{"formula": "BaLaAuTe3", "sg": "Cmcm", "case": "Mn substituting for Au, 1 in 6", "xc": "MACE-MPA-0 (machine-learned potential)", "substitution energy [eV]": 0.3}
{"formula": "RhCo4Pt3", "sg": "C2/m", "xc": "r2SCAN", "net spin moment [μ_B/atom]": 1.2}